Calculated properties

Within transition-state theory on r2SCAN+rVV10, the reaction Ru(dmbd)(CO)3 → Ru(dmbd)(CO)2* + CO* (Ru(dmbd)(CO)3 = tricarbonyl(2,3-dimethylbutadiene)ruthenium) at a full inhibitor layer of bis(dimethylamino)dimethylsilane (bound by SiMe2(NMe2)2 → SiC6H17N2* + ½ H2; 1.9 per nm²), less one molecule per cell, on bare ruthenium(0001) (in-plane cell area 1.57 nm², pressure of the gas 10 Pa) (remark: not checked against measurements; with estimated vibrations) is found to have an Arrhenius Ea of the reaction from the adsorbed state at 250 °C of 0.26 eV, a log10 A (s⁻¹), reaction from the adsorbed state, 250 °C of 13.1, a log10 of the rate constant from the adsorbed state in s⁻¹ at 250 °C of 10.6, a base-10 logarithm of the reverse rate coefficient in s⁻¹ at 250 °C of 10.6 and a log10 of the forward rate per site in s⁻¹ at 250 °C, ignoring the reverse reaction of 4.1.

Within scalar-relativistic r2SCAN, a free pair of neutral phosphorus and chlorine atoms (state: lowest found, ratio: interaction energy / unscreened nuclear repulsion energy) (remark: not checked against measurements) is found to have a Coulomb screening factor for atoms 0.45 Å apart of 0.107, a Coulomb screening factor for atoms 0.5 Å apart of 0.0879, a Coulomb screening factor for atoms 0.6 Å apart of 0.0622, a Coulomb screening factor for atoms 0.7 Å apart of 0.0463, a Coulomb screening factor for atoms 0.8 Å apart of 0.0356 and a Coulomb screening factor for atoms 0.9 Å apart of 0.0271.

The reaction Cu(CH3CN)2* + 2 Cl* → Cu vacancy + CuCl2(CH3CN)2(g) at a top Cu atom (originally bonded to 4 Cl) on CuCl₂(001) (cell area 1.67 nm²) was studied in rev-vdW-DF2//r2SCAN+rVV10 (remark: not checked against measurements; a lower magnetic state may exist; a state may be metastable; its electronic state is in doubt), where its energy to desorb the etch product equals 2.57 eV.

A surface N atom (bonded to 3 Al, and to Al of the adsorbate; 1.7 Å below the adsorbate-free surface's top heavy atom) beside the adsorbed product of the step N-H* + AlMe3 → N-AlMe2* + CH4 on AlN(10-10) fully covered with Al-NH₂ and N-H groups (one NH₂ per top Al, one H per top N) (adsorbed at an areal density of 1.08/nm²) was studied in PBEsol ΔSCF on r2SCAN+rVV10 geometries (remark: its lab check passed, but had no case like this; the product may have lower forms), where its N 1s core-level binding energy (CLBE, from the surface's pre-adsorption vacuum level, aligned to one measured peak) equals 400.98 eV and its EB(N 1s) − EB(substrate N 1s) equals 0.04 eV.

Within HSE06 on r2SCAN geometries, an In atom (neighbours O at 2.05, 2.12, 2.14 and 2.22 Å; nearest metal Zn at 3.01 Å; 1.94 Å from the defect) with the most spin in its sphere at an O vacancy (charge +1; the missing O was bonded to 3 In; nearest metals In at 1.9 Å, In at 2.0 Å, In at 2.2 Å, Zn at 3.1 Å and In at 3.2 Å) in amorphous InGaZnO4 (remark: a learned potential made the glass; it may ionize in a larger cell; this form is never the stable one in HSE06) is found to have a s-orbital spin population in the atom's PAW sphere of 0.109 electrons, a p component of the local spin magnetization in the PAW sphere of 0.060 electrons and a d component of the site-projected spin magnetisation (PAW sphere) of 0.011 electrons.

The reaction Ta-O + H2 → Ta-H + H-O of one molecule with one Ta-O bond in amorphous Ta2O5 (lowest found in a search over such bonds) was studied in rev-vdW-DF2 on r2SCAN+rVV10 geometries (remark: the same calculation in r2SCAN+rVV10 missed its lab check on reaction energies; a learned potential made the glass; the search is unsure in glasses with a metal; reducing the cations instead may be far more favourable; the attacked bond doesn't fully break), where its ΔE_rxn (vs. free molecule + empty glass, negative = favourable) equals 0.24 eV.

Within ωB97M-V//r2SCAN+rVV10, HfBr₄ on an a-Al₂O₃ surface with an OH density of 7.2 nm⁻² (0.90 intact molecules per nm²) (remark: not checked against measurements; one small patch, and a learned potential made the glass; the surface is metastable, as it has a lower form; a bond of the surface opens) is found to have an electronic adsorption energy ΔE_ads, exothermic negative of -2.75 eV.

The reaction HCl(g) → HCl(surface, split or whole) on surface formed by adsorbing HCl on bare MgO(100) at an areal density of 2.8 nm⁻² (cell area 1.41 nm²) was studied in RPBE//r2SCAN+rVV10 (remark: not checked against measurements; a rebuilt layer, which a real surface needn't reach), where its coverage-averaged reaction energy, 0 → this coverage equals -0.88 eV and its coverage-averaged reaction energy, 0.7 nm⁻² → this coverage equals -0.90 eV.

O at an interstitial site in amorphous In-Zn oxide (In:Zn = 1:3 at. ratio) (at a site where it rests at charge 0 as a peroxide ion, with O bonded to Zn at 1.99 Å, In at 2.20 Å, In at 2.52 Å, and O bonded to Zn at 1.95 Å, In at 2.14 Å, Fermi level at the conduction band minimum, against ½O2) was studied in HSE06 (relaxed in HSE06) (remark: a learned potential made the glass; not checked against measurements, and a related check on crystals missed; one site in one model), where its formation energy at charge 0 equals 0.85 eV, its formation energy at charge -1 equals 0.68 eV and its formation energy at charge -2 equals 0.01 eV.

Within RPBE//r2SCAN+rVV10, the removal of one surface atom as CH2(g) on initially bare diamond(100), with symmetric dimers (2×1), after adsorbing 11.9 H per nm² (1.01 nm² cell) (remark: not checked against measurements; an upper bound; r2SCAN+rVV10's magnetism here may be an artefact) is found to have a ΔE_removal at the most favorable site found, with any ligands drawn from the surface of 9.36 eV.

Within RPBE//rev-vdW-DF2, the elementary step Al(CH₃)F* + * → AlF* + CH₃* on Mo(321) (remark: this method puts whole depositions too far uphill) is found to have a reaction energy at infinite separation of the adsorbed species of -0.62 eV.

Within rev-vdW-DF2, the reaction BBB* → B2* + B* on Rh(211) (remark: not checked against measurements; the surface itself rearranges) is found to have a reaction energy at infinite separation of the adsorbed species of -0.30 eV.

A tantalum dopant on a hafnium site in 1T-hafnium(IV) sulfide was studied in DD-RSH-CAM (remark: this method missed its lab check), where its maximum stable charge state equals 1 e and its lowest stable charge state equals -1 e.

Within HSE06 on r2SCAN geometries, an O atom (bonded to 3 In and 1 Zn; 3.11 Å from the defect) at an O vacancy (charge +2; the missing O was bonded to 1 In and 2 Zn; nearest metals In at 2.4 Å, Zn at 2.4 Å, Zn at 2.7 Å, In at 3.6 Å and In at 3.7 Å) in amorphous ternary oxide containing indium and zinc in a mole ratio of 5 to 1 (remark: such values missed their lab check; a learned potential made the glass) is found to have a C_Q (e²qQ/h) of ¹⁷O of -2.06 MHz.

Within r2SCAN, an O atom (bonded to 2 In and 2 Zn; 2.94 Å from the defect) at an O vacancy holding one H (charge +1; as H on metal; the missing O was bonded to 3 In and 1 Zn; nearest metals Zn at 1.8 Å, In at 2.1 Å, In at 2.5 Å, In at 2.6 Å and Zn at 3.6 Å) in amorphous In-Ga-Zn-O (In:Ga:Zn = 3:1:2) (remark: such values missed their lab check; a learned potential made the glass) is found to have a C_Q (e²qQ/h) of ¹⁷O of -2.70 MHz and a quadrupolar asymmetry parameter ηQ of 0.66.

the gas-phase dissociation c-C4F7 → C4F6 (SMILES FC1(F)[C]C(F)(F)C1(F)F) + F (parent molecule: heptafluorocyclobutyl radical) was studied in B2GP-PLYP-D3(BJ)//ωB97X-D3(BJ) (remark: not checked against measurements), where its BDE(0 K) equals 5.19 eV.